Calculated properties

Within AM05, a gallium-on-silicon substitution in MgAg2SiS4 (I-42m) (substituted fraction x = 1/4) (remark: doubtful: it includes the strain energy of another functional's geometry) is found to have a substitutional energy of 0.77 eV.
A hafnium-on-vanadium substitution in NiV2Se6 (C2/m) (substituted fraction x = 1/6) was studied in PET-MAD-S 1.6 (machine-learned potential) (remark: doubtful: it includes the strain energy of another functional's geometry), where its substitutional energy equals -1.47 eV.